Simulation summary

Sc-doped tetragonal (P42/nmc) ZrO2 with Sc on 6.25% of cation sites and compensating vacancies on 1.56% of O sites, in-plane lattice fixed to the polar phase's (111) plane at +3% biaxial strain, most stable orientation of this phase, one Zr30Sc2O63 special quasirandom structure; GGA-PBEsol (remark: not checked against measurements; the tetragonal cell is distorted, and is tetragonal only on average); ε_∞ (mean): 5.39
nickel monosilicide [Pnma, No. 62], B bound to the Ni vacancy, B coordinated by 4 Si and 1 Ni; RPBE on rescaled r2SCAN geometries (remark: not checked against measurements); vacancy trapping energy of interstitial boron neglecting zero-point energy (positive when trapping is favorable): 1.08 eV; trapping energy of interstitial boron at the vacancy (positive if trapping is favourable, including r2SCAN zero-point energy): 1.07 eV
In-site Fe complexed with added H near the boundary between amorphous Al2O3 and the (001) face of bixbyite In2O3, site in bixbyite In2O3, depth 3.7 Å, origin at interface 1; HISS (remark: one site in one model; shallow levels aren't counted); equilibrium charge state (E_F at the VBM of bixbyite-phase In2O3): 1 e; most stable charge state for E_F at the bixbyite In2O3 CBM: 0.00 e
ZnMe2 adsorbed on bare Co(0001), coverage 1.19 per nm², reacted: split into ZnCH3 (on Co) and CH3 (on Co), 1 Zn-C bond opened; r2SCAN+rVV10 (remark: this method missed its lab check; other products may be lower); reactive adsorption energy E_ads vs. gas-phase adsorbate (more negative = stronger binding): -2.14 eV